Calculated properties

| formula | system | theory | remark | peak total electron-impact ionization cross section [Å²] | electron energy at the peak of the ionization cross section [eV] |
|---|---|---|---|---|---|
| gaseous Te(OH)(OMe) | name: hydroxo(methoxo)tellurium | binary-encounter-Bethe (BEB) theory on Hartree-Fock orbitals with an ωB97M-V threshold | not checked against measurements | 10.5 | 76 |
| gaseous Ni(PF3)2 | name: bis(trifluorophosphine)nickel | binary-encounter-Bethe (BEB) theory on Hartree-Fock orbitals with an ωB97M-V threshold | not checked against measurements; its ionization threshold is unsure; Hartree-Fock's electronic state may differ from DFT's | 13.4 | 122 |
| gaseous ScCl2 | name: scandium dichloride | binary-encounter-Bethe (BEB) theory on Hartree-Fock orbitals with an ωB97M-V threshold | not checked against measurements; Hartree-Fock's electronic state may differ from DFT's | 10.3 | 67 |
| gaseous CHFClBr | name: bromochlorofluoromethane | binary-encounter-Bethe (BEB) theory on Hartree-Fock orbitals with an ωB97M-V threshold | not checked against measurements | 9.44 | 77 |
| gaseous Ru(CO)3 | name: tricarbonylruthenium | binary-encounter-Bethe (BEB) theory on Hartree-Fock orbitals with an ωB97M-V threshold | not checked against measurements; Hartree-Fock's electronic state may differ from DFT's | 13.4 | 90 |
| gaseous Pt(CO)3 | name: tricarbonylplatinum | binary-encounter-Bethe (BEB) theory on Hartree-Fock orbitals with an ωB97M-V threshold | not checked against measurements; Hartree-Fock's electronic state may differ from DFT's | 13.4 | 90 |
| gaseous SnF3I | name: trifluoroiodotin | binary-encounter-Bethe (BEB) theory on Hartree-Fock orbitals with an ωB97M-V threshold | not checked against measurements | 9.74 | 83 |
| gaseous NiF(dmap) | name: (1-dimethylamino-2-propoxo)fluoronickel | binary-encounter-Bethe (BEB) theory on Hartree-Fock orbitals with an ωB97M-V threshold | not checked against measurements; its ionization threshold is unsure; Hartree-Fock's electronic state may differ from DFT's | 18.6 | 94 |
| gaseous ZnH(SMe) | name: hydrido(methanethiolato)zinc | binary-encounter-Bethe (BEB) theory on Hartree-Fock orbitals with an ωB97M-V threshold | not checked against measurements | 9.97 | 68 |
| gaseous MoSCl4 | name: tetrachlorosulfidomolybdenum | binary-encounter-Bethe (BEB) theory on Hartree-Fock orbitals with an ωB97M-V threshold | not checked against measurements; Hartree-Fock's electronic state may differ from DFT's | 19.4 | 71 |
| gaseous Y(vinyl)Cl2 | name: dichloro(vinyl)yttrium | binary-encounter-Bethe (BEB) theory on Hartree-Fock orbitals with an ωB97M-V threshold | not checked against measurements; Hartree-Fock's electronic state may differ from DFT's | 15.0 | 70 |
| gaseous RuOCl3 | name: trichlorooxoruthenium | binary-encounter-Bethe (BEB) theory on Hartree-Fock orbitals with an ωB97M-V threshold | not checked against measurements; Hartree-Fock's electronic state may differ from DFT's | 13.7 | 80 |
| gaseous ReO3(NH2) | name: amidotrioxorhenium | binary-encounter-Bethe (BEB) theory on Hartree-Fock orbitals with an ωB97M-V threshold | not checked against measurements; Hartree-Fock's electronic state may differ from DFT's | 9.60 | 97 |
| gaseous BH3(OH2) | name: aquatrihydridoboron | binary-encounter-Bethe (BEB) theory on Hartree-Fock orbitals with an ωB97M-V threshold | not checked against measurements | 5.56 | 74 |
| gaseous BCl2(OMe) | name: dichloro(methoxy)borane | binary-encounter-Bethe (BEB) theory on Hartree-Fock orbitals with an ωB97M-V threshold | not checked against measurements | 11.4 | 78 |
| gaseous Ga(NH2) | name: amidogallium | binary-encounter-Bethe (BEB) theory on Hartree-Fock orbitals with an ωB97M-V threshold | not checked against measurements | 5.89 | 71 |
| gaseous SeI4 | name: selenium tetraiodide | binary-encounter-Bethe (BEB) theory on Hartree-Fock orbitals with an ωB97M-V threshold | not checked against measurements | 24.9 | 54 |
| gaseous FeH(CO)4 | name: tetracarbonylhydridoiron | binary-encounter-Bethe (BEB) theory on Hartree-Fock orbitals with an ωB97M-V threshold | not checked against measurements; its ionization threshold is unsure; Hartree-Fock's electronic state may differ from DFT's | 13.0 | 105 |
| gaseous ZrO2 | name: zirconium dioxide | binary-encounter-Bethe (BEB) theory on Hartree-Fock orbitals with an ωB97M-V threshold | not checked against measurements; Hartree-Fock's electronic state may differ from DFT's | 8.06 | 84 |
| gaseous SnF2(NH2)2 | name: diamidodifluorotin | binary-encounter-Bethe (BEB) theory on Hartree-Fock orbitals with an ωB97M-V threshold | not checked against measurements | 9.41 | 92 |
| gaseous AlMe2(NEt2) | name: (diethylamido)dimethylaluminium | binary-encounter-Bethe (BEB) theory on Hartree-Fock orbitals with an ωB97M-V threshold | not checked against measurements | 22.0 | 72 |
| gaseous MgEt(NH2) | name: amido(ethyl)magnesium | binary-encounter-Bethe (BEB) theory on Hartree-Fock orbitals with an ωB97M-V threshold | not checked against measurements | 11.6 | 67 |
| gaseous SiMe2(NH2) | name: amidodimethylsilicon | binary-encounter-Bethe (BEB) theory on Hartree-Fock orbitals with an ωB97M-V threshold | not checked against measurements | 12.0 | 70 |
| gaseous Mo(CO)(PMe3) | name: carbonyl(trimethylphosphine)molybdenum | binary-encounter-Bethe (BEB) theory on Hartree-Fock orbitals with an ωB97M-V threshold | not checked against measurements; Hartree-Fock's electronic state may differ from DFT's | 22.1 | 70 |
| gaseous AlI | name: aluminium monoiodide | binary-encounter-Bethe (BEB) theory on Hartree-Fock orbitals with an ωB97M-V threshold | not checked against measurements | 9.44 | 48 |
| gaseous In(OMe)3 | name: trimethoxoindium | binary-encounter-Bethe (BEB) theory on Hartree-Fock orbitals with an ωB97M-V threshold | not checked against measurements | 17.4 | 86 |
| gaseous RhF2 | name: rhodium difluoride | binary-encounter-Bethe (BEB) theory on Hartree-Fock orbitals with an ωB97M-V threshold | not checked against measurements; Hartree-Fock's electronic state may differ from DFT's | 6.24 | 110 |
| gaseous [InH3]2 | name: indium trihydride dimer | binary-encounter-Bethe (BEB) theory on Hartree-Fock orbitals with an ωB97M-V threshold | not checked against measurements | 10.1 | 72 |
| gaseous Te(NH2)(NEtMe) | name: amido(ethylmethylamido)tellurium | binary-encounter-Bethe (BEB) theory on Hartree-Fock orbitals with an ωB97M-V threshold | not checked against measurements | 17.6 | 70 |
| gaseous Te(SH)2 | name: bis(sulfanyl)tellurium | binary-encounter-Bethe (BEB) theory on Hartree-Fock orbitals with an ωB97M-V threshold | not checked against measurements | 13.1 | 58 |
| gaseous Li(Me-amd) | name: (N,N'-dimethylacetamidinato)lithium | binary-encounter-Bethe (BEB) theory on Hartree-Fock orbitals with an ωB97M-V threshold | not checked against measurements | 16.7 | 73 |
| gaseous InH(NEt2) | name: (diethylamido)hydridoindium | binary-encounter-Bethe (BEB) theory on Hartree-Fock orbitals with an ωB97M-V threshold | not checked against measurements | 17.6 | 74 |